Simulation summary

[DFT (PBEsol)] Ag1 Al3 Ge2 Y3(10-10) [P-62m, hexagonal], t_film = 6.0 Å: calculated band gap = 0.0 eV
[CAM-B3LYP] Ge1 N4 Si1 Zn2 [Pm, monoclinic], neutral V_Zn center (3-fold site), periodic cell with 32 atoms: calculated widest gap near the Fermi level = 2.865 eV, calculated gap between filled and empty levels = 2.148 eV
[hybrid DFT (HSE06)] Ag3 As1 S4(1 0 0) [I-42m, tetragonal], t_film = 5.6 Å: mean distance to the nearest neighbour = 2.261 Å, distance between the film's outermost nuclei = 5.441 Å, shortest distance between two atoms = 2.120 Å
[DFT (r2SCAN)] Zn5Cd3Hg2Se2Te8 [Pm] (remark: doubtful: it includes the strain energy of another functional's geometry): formation energy = -0.5 eV per atom
[PET-OMat-S (machine-learned potential)] Al1 Co2 Ni1 Pt2(1 1 0) [P4mm, tetragonal], t_film = 5.7 Å: surface energy = 2.0 J/m²
[DFT (r2SCAN)] Ba2SrAu6 [P6/mmm]: lattice constant a = 8.326 Å, lattice constant c = 4.119 Å, density = 10.37 g/cm³, mean distance to the nearest neighbour = 2.990 Å, shortest distance between two atoms = 2.757 Å
[MACE-MPA-0 (machine-learned potential)] Hf1 Ir1 W3 Zr1 [R3m, rhombohedral]: bulk modulus = 244 GPa
[DFT (PBEsol)] Ni1 Rh3 [I4/mmm, tetragonal], neutral V_Rh center (site 1 of 2), periodic cell with 32 atoms (remark: doubtful): net spin moment of the cell = 7.072 μB
[DFT-LDA] Ca2Ni3GaGe4 [P-4m2], neutral Ni vacancy (4-fold site), 30-atom cell: density of states within about 0.4 eV of the Fermi level = 0.441 states/eV per atom
[DFT (r2SCAN)] Ti5GeSi2 [Fmmm], As substituting for Si, 1 in 8: density of states within about 0.4 eV of the Fermi level = 0.956 states/eV per atom
[DFT (r2SCAN)] NaGeBiTe3 [P3m1], (11-20) surface, 4.3 Å film: surface energy = 0.2 J/m²
[rev-vdW-DF2] Ir [I4/mmm, tetragonal], Nb_Ir center, 1/36 substitution: density of states within about 0.4 eV of the Fermi level = 0.938 states/eV per atom
[DFT (PBEsol)] Al3 P2 Sb1(0 1 0) [Imm2, orthorhombic], t_film = 12.1 Å: electron affinity = 4.5 eV
[sX-LDA] F6 Sr1 V1 Zn1 [P312, trigonal]: calculated widest gap near the Fermi level = 3.376 eV, calculated gap between filled and empty levels = 3.376 eV, largest spin moment on one atom = 2.769 μB
[DFT (PBEsol)] B2 Co1 Ni1 [Pmc2_1, orthorhombic]: formation energy = -0.4 eV per atom
[GW (G0W0@HSE06)] Al3 As2 In1 Sb2 [P-4m2, tetragonal]: calculated widest gap near the Fermi level = 1.680 eV, calculated gap between filled and empty levels = 1.680 eV
[hybrid DFT (HSE06)] YAg8Al4 [C2/m], Cu substituting for Ag (12-fold site), 1 in 16: density of states within about 0.4 eV of the Fermi level = 0.287 states/eV per atom
[DFT (r2SCAN)] Fe1 Si2 Zr2(0 1 0) [C2/m, monoclinic], t_film = 7.7 Å: work function = 4.1 eV
[PET-OMat-S (machine-learned potential)] Ni1 Pt4 V5 [P4/mmm, tetragonal]: formation energy = -0.5 eV per atom
[MACE-MPA-0 (machine-learned potential)] FeCo2Ni2 [R3m]: bulk modulus = 184 GPa
[DFT (r2SCAN)] TaNbMo2 [Cmm2], (010) surface, 9.2 Å film: mean distance to the nearest neighbour = 2.719 Å, distance between the film's outermost nuclei = 6.947 Å, shortest distance between two atoms = 2.687 Å
[DFT (r2SCAN)] Ti4Pd4Zn [I4/mmm], neutral Ti vacancy, 27-atom cell: mean outward shift of the defect site's first shell of neighbours = -0.055 Å, largest shift of a host atom = 0.478 Å
[MS-PBEl] Pu2 Rh9 Ta1 [P-3m1, trigonal] (remark: doubtful: it includes the strain energy of another functional's geometry): energy of mixing from PuRh3 and TaRh3 in the Pm-3m structure = 16.90 meV/atom
[OFR2] Hf4 S5 Se3 [P3m1, trigonal], Nb_Hf center (site 2 of 4), 1/12 substitution (remark: doubtful: the moment doesn't fit the electron count, so bands are partly filled on this k-mesh): net spin moment of the cell = 0.630 μB, largest spin moment on one atom = 0.392 μB